Simulation summary

formula, symmetry, method, formation energy [eV/atom]
Zn2Mg5, "C2/c, monoclinic", DFT-r2SCAN, 0.0
CdMn2(P2O7)2, P-1, r2SCAN+U, -2.3
Bi3Sr4Ba2O2, "I4/mmm, tetragonal", r2SCAN+rVV10, -1.8
MoTlCs2Cl6, "Fm-3m, cubic", r2SCAN+U+rVV10, -1.7
RuGe2, "C2/m, monoclinic", DFT-r2SCAN, -0.2
Pd7InGa2, I4/mmm, DFT-r2SCAN, -0.5
C8H10Mn3N8O10, "P21/c, monoclinic", r2SCAN+rVV10, -0.8
Cs2NaVBr6, Fm-3m, r2SCAN+U+rVV10, -1.7
Ir4CaP3, "P4/mmm, tetragonal", DFT-r2SCAN, -0.8
BiCoY4, "C2/c, monoclinic", DFT-r2SCAN, -0.4
Li2AcPuO6, R-3, DFT-r2SCAN, -2.7
C3H3InO6, P63, r2SCAN+rVV10, -1.1
Al8FeSc2, "P4/mmm, tetragonal", DFT-r2SCAN, -0.4
PdNiGe, "P4/nmm, tetragonal", DFT-r2SCAN, -0.4
Nb3Y2Si4, "P41212, tetragonal", DFT-r2SCAN, -0.9
Zr2As, "P-62m, hexagonal", DFT-r2SCAN, -1.0
Au2PtF8, "P-1, triclinic", r2SCAN+rVV10, -1.2
Ni14GaSn, P4/mmm, DFT-r2SCAN, -0.1
Tc2ReSe4, "P1, triclinic", DFT-r2SCAN, -0.5
Mg3Rh2In2, R-3m, DFT-r2SCAN, -0.4
ZnVSF5, P-1, r2SCAN+U, -2.4
FeRu4Ir3, Pmn21, DFT-r2SCAN, -0.1
Mg2HfZr4, Cmmm, DFT-r2SCAN, 0.1
Ti3AlNaO8, "Cm, monoclinic", DFT-r2SCAN, -3.2